{"compound": "LuGd3Ge4O14", "space_group": "R-3m", "method": "DFT-HSE06", "calculated smallest valence-to-conduction band separation at the same k-point [eV]": 5.13, "calculated band-gap energy (incl. SOC) [eV]": 4.83}
{"compound": "La14Ti12O45", "space_group": "P1", "method": "r²SCANh", "magnetic moment [μB/atom]": 0.00}
{"compound": "LaBiS", "space_group": "P4/nmm", "method": "DFT-r2SCAN", "crystal density [g/cc]": 7.47, "energy above the convex hull of competing phases [meV atom⁻¹]": -15, "cohesive energy Ec [eV/atom]": 4.76, "total DOS at the Fermi energy [per eV per atom]": 0.07}
{"compound": "AuBa2As", "space_group": "R-3m", "method": "r²SCAN+rVV10", "magnetic moment [μB/atom]": 0.00}
{"compound": "VCsS2", "space_group": "I-42d", "method": "DFT-r2SCAN", "mean atomic volume [Å3/atom]": 29.7}
{"compound": "Cu6CdZn5", "space_group": "P-3m1", "method": "DFT-r2SCAN", "ΔHf [eV/atom]": -0.06}
{"compound": "Ti2PbBaO6", "space_group": "R3m", "method": "DFT-HSE06", "calculated smallest valence-to-conduction band separation at the same k-point [eV]": 3.97, "calculated band-gap energy (incl. SOC) [eV]": 3.69}
{"compound": "Nb3Bi2Te5", "space_group": "I-43m", "system": "temperature: 600, bands: hse06, carriers: holes, doping: 19", "method": "phonons at Γ and the response to a field (r²SCAN+rVV10)", "AMSET input static dielectric constant ε0": 27.8, "effective polar-optical-phonon (POP) energy [meV]": 19}